Calculations on alpha-VO(HPO4)·2H2O with r2SCAN+U+rVV10 yield a calculated smallest direct gap of 1.92 eV.
With r2SCAN+rVV10, we obtain for the 99Ru Mössbauer spectrum of Y3RuI3 (P21/m) a Ru isomer shift δ (vs. Ru metal) of 0.24 mm/s, a Mössbauer quadrupole coupling of ruthenium of -1.01 mm/s, a Ru-site Vzz of -13.1 ×10²¹ V/m² and an asymmetry parameter η of the Ru EFG tensor of 0.42.
Calculations on trigonal Li6U2ZrN6 (P-31m) with r2SCAN meta-GGA yield a magnitude of e²qQ/h at the Zr site of 16.0 MHz, a Zr NQR frequency ν_NQR (highest line) of 4.79 MHz, a N-site Vzz of 1.07 ×10²¹ V/m², an asymmetry parameter η of the N EFG tensor of 0.86, a magnitude of e²qQ/h at the N site of 0.531 MHz and a N NQR frequency ν_NQR (highest line) of 0.513 MHz.
Calculations on monoclinic Hf2CuBi (P21/m) with r2SCAN meta-GGA yield a calculated electronic band gap Eg with SOC included of 0.00 eV.